DFT results

At the DFT (PBEsol) level, In(001) in I4/mmm (6.9-Å-thick slab) (remark: doubtful) shows a DOS within ~0.2 eV of E_F of 0.555 states/eV per atom.

At the r2SCAN meta-GGA level, the (111) surface of NiSi2 in Fm-3m (12.6 Å film) shows a DOS within ~0.2 eV of E_F of 0.293 states/eV per atom.

At the optB88-vdW level, a nanosheet of WTaS4 in Pmma (layer count 2) shows a DOS within ~0.2 eV of E_F of 0.422 states/eV per atom.

According to DFT (PBE), a nanosheet of ZrTe2 in P-3m1 (layer count 5) has a DOS within ~0.2 eV of E_F of 0.327 states/eV per atom.

According to rev-vdW-DF2, a nanosheet of NbSeTe in P6_3mc (layer count 3) has a DOS within ~0.2 eV of E_F of 1.026 states/eV per atom.

At the DFT (PBEsol) level, rutile IrO2(001) (4.7-Å-thick slab) shows a DOS within ~0.2 eV of E_F of 1.043 states/eV per atom.

At the DFT (PBEsol) level, Bi4AuSn4Cu in C2 shows a DOS within ~0.2 eV of E_F of 0.517 states/eV per atom.

At the DFT-LDA level, ordered Hf0.5Zr0.5Si(010) in Pmc2_1 (5.2-Å-thick slab) shows a DOS within ~0.2 eV of E_F of 1.028 states/eV per atom.

According to DFT (PBE), PdPb2Sn2 in P2/c (remark: doubtful) has a DOS within ~0.2 eV of E_F of 0.413 states/eV per atom.

At the DFT (PBEsol) level, rocksalt NiO (remark: not the ground state) shows a DOS within ~0.2 eV of E_F of 0.874 states/eV per atom, a spin polarisation near the Fermi level of -20.50 % and a largest local magnetic moment (spin contribution) of 0.954 μ_B. In the lab, it shows an ordered moment of 1.93 μB (for Ni).

At the rev-vdW-DF2 level, PtTe in R-3m shows a DOS within ~0.2 eV of E_F of 0.482 states/eV per atom and a ⟨v_F⟩ of 7.885 10⁵ m/s.

According to WC, a (11-20)-oriented film of Zr (thickness ≈ 8 Å, Sc substituted for the outermost Zr) has a DOS within ~0.2 eV of E_F of 1.291 states/eV per atom.

According to DFT (PBEsol), Cu2ZrSc(110) in P4/mmm (6.8-Å-thick slab) has a DOS within ~0.2 eV of E_F of 1.141 states/eV per atom.

At the r2SCAN meta-GGA level, hcp Au(0001) in P6_3/mmc (17.1-Å-thick slab) shows a DOS within ~0.2 eV of E_F of 0.298 states/eV per atom.

At the DFT-LDA level, SnNi2Sc2(100) in P4/mbm (10.5-Å-thick slab) shows a DOS within ~0.2 eV of E_F of 0.568 states/eV per atom.

At the DFT (PBEsol) level, Mo2W2NbTa(010) in Amm2 (9.0-Å-thick slab) shows a DOS within ~0.2 eV of E_F of 0.724 states/eV per atom.

According to DFT-LDA, alpha-ZrSi has a DOS within ~0.2 eV of E_F of 0.262 states/eV per atom.

At the DFT (PBE) level, rocksalt InP(110) in Fm-3m (7.8-Å-thick slab) shows a DOS within ~0.2 eV of E_F of 0.352 states/eV per atom.

At the DFT (PBE) level, the (11-20) surface of Ti2N in R-3m (6.0 Å film) shows a DOS within ~0.2 eV of E_F of 1.031 states/eV per atom.

According to DFT-LDA, a (101) film of Hf2Si (about 10 Å thick) has a DOS within ~0.2 eV of E_F of 0.653 states/eV per atom.

At the r2SCAN+rVV10 level, Ti3CN2(001) in I4/mmm (6.4-Å-thick slab) shows a DOS within ~0.2 eV of E_F of 0.314 states/eV per atom.

According to r2SCAN meta-GGA, RhNb in P4/mmm has a DOS within ~0.2 eV of E_F of 0.787 states/eV per atom and a ⟨v_F⟩ of 6.302 10⁵ m/s.

According to r2SCAN meta-GGA, WCoP(010) in Pnma (5.6-Å-thick slab) has a DOS within ~0.2 eV of E_F of 0.848 states/eV per atom.

At the DFT (PBE) level, NiAgAl2 in C2/m shows a DOS within ~0.2 eV of E_F of 0.382 states/eV per atom and a ⟨v_F⟩ of 6.722 10⁵ m/s.